Simulation summary

Within rev-vdW-DF2 with spin-orbit coupling, 3-layer MoSe₂ with AbA BcB CaC stacking (sites lettered from the bottom, anions in capitals, doped by two symmetric gates, carriers at 300 K, atoms held fixed) (remark: not checked against measurements) is found to have a carrier fraction in layer 1 (counted from the bottom) at 3×10¹³ cm⁻² hole doping of 0.18, a carrier fraction in layer 2 (counted from the bottom) at 3×10¹³ cm⁻² hole doping of 0.51, a carrier fraction in layer 3 (counted from the bottom) at 3×10¹³ cm⁻² hole doping of 0.32, a carrier fraction in layer 1 (counted from the bottom) at 1×10¹³ cm⁻² hole doping of 0.15, a carrier fraction in layer 2 (counted from the bottom) at 1×10¹³ cm⁻² hole doping of 0.56 and a carrier fraction in layer 3 (counted from the bottom) at 1×10¹³ cm⁻² hole doping of 0.29.